First-principles data

## monoclinic hafnium oxide [P2₁/c], Te_O center, O site type: 3 × Hf at mean 2.08 Å, spin polarization 1 μB at q = +1 and 0 μB at q = 0
hybrid DFT (HSE06) results
remark: it has rearranged away from the named sites; one charge is never the lowest (negative U); the host also self-traps holes; such energies were too low in their lab check
vertical photoluminescence energy for hole capture at charge 0: 1.69 eV
vertical absorption energy for exciting a valence band electron to the defect at charge +1: 3.79 eV

## beta-brass (CuZn)
RPBE + Boltzmann transport with electron-phonon scattering results
remark: the same calculation in r2SCAN missed its lab check on Hall coefficients for a constant mean free path; may not be converged
initial slope dρ_H/dB of the ordinary Hall resistivity at 295 K (negative if electron-like): -0.005 ×10⁻¹⁰ m³/C

## Ruddlesden-Popper Sr2TiO4 with 1 Ca for Sr in 4 formula units, stress-free, space group Cm, the ideal Ruddlesden-Popper cell's axes a ≤ b, single domain at 0 K and fixed strain
DFT (LDA) results
remark: the same calculation in r2SCAN+rVV10 missed its lab check; the cell is polar, so this may be a frozen ferroelectric's response
⟨εs⟩: 48.7
a-axis static dielectric constant: 66.0
static relative permittivity along the b axis: 60.8
static relative permittivity along the c axis: 19.4

## non-crystalline In–Ga–Zn oxide with [In]:[Ga]:[Zn] = 2:3:1, In atom (with a share of the trapped electrons; neighbours O at 2.13, 2.19, 2.21 and 2.34 Å; nearest metal Ga at 2.72 Å; 2.93 Å from the defect) at interstitial H (charge -1; as a hydroxyl; nearest metals Zn at 2.4 Å, In at 2.5 Å, In at 2.5 Å, In at 2.6 Å and In at 2.9 Å)
LAK ΔSCF on r2SCAN geometries results
remark: not checked against measurements; a learned potential made the glass; metals trap two of the electrons, and in HSE06 such forms are almost never as stable as charge +1; includes a lasting rearrangement of the glass; without the cell's charged background, about 0.2 eV higher per unit of positive charge
In 3d core-level binding energy shift relative to the In average in the defect-free film: -0.36 eV

## α-quartz silica [P3₂21], B_Si-P_Si associate, charge +1, C1 symmetry, atom: the defect's B, with 4 O as neighbours
DFT (r2SCAN) results
largest principal self-force constant with all other atoms frozen: 21.1 eV/Å²
middle eigenvalue of the on-site force-constant matrix with all other atoms held fixed: 19.9 eV/Å²
on-site IFC (softest axis, other atoms fixed): 18.0 eV/Å²

## free-standing puckered SnS ML with Sb at one Sn site
r2SCAN+rVV10 results
charge state with the lowest formation energy at midgap EF: 1 e

## HfSiO₄ (hafnium silicate) [I4₁/amd], La_Hf center, ground-state structure at each charge state q
HSEsol results
remark: not checked against measurements
lowest eigenvalue of the elastic dipole tensor in charge state -1, with the Fermi level at the VBM (positive for lattice expansion): 26.5 eV
middle principal elastic dipole moment at charge -1, Fermi level at VBM (sign convention: positive expands the crystal): 26.5 eV
highest elastic dipole principal value for the defect with charge -1, Fermi level at the top of the valence band (expansion positive): 27.0 eV

## gaseous FeH2(CO)2, name: dicarbonyldihydridoiron
binary-encounter-Bethe (BEB) theory on Hartree-Fock orbitals with an ωB97M-V threshold results
remark: not checked against measurements; Hartree-Fock's electronic state may differ from DFT's
total ionization cross section at an incident electron energy of 70 eV: 8.83 Å²
total ionization cross section at an incident electron energy of 100 eV: 9.00 Å²
total ionization cross section at an incident electron energy of 200 eV: 7.79 Å²
total ionization cross section at an incident electron energy of 500 eV: 4.99 Å²
total ionization cross section at an incident electron energy of 1000 eV: 3.16 Å²